When MgAg4As2 (space group R-3m, No. 166) is calculated with r2SCAN, the formation energy is -0.07 eV per atom.